Simulation summary

| Crystal | Symmetry | Functional | Remark | Heat of formation [eV atom⁻¹] |
|---|---|---|---|---|
| Na2BaPtO4 | I-4m2 | r2SCAN meta-GGA | - | -1.57 |
| NS3Zn | C2/m | optB86b-vdW | doubtful: it includes the strain energy of another functional's geometry | 0.01 |
| CdHg2Zn2Te5 | R3m | vdW-DF3-opt2 | - | -0.24 |
| Y2Mn2CoRuGe4 | C222 | r²SCAN+rVV10 | - | -0.66 |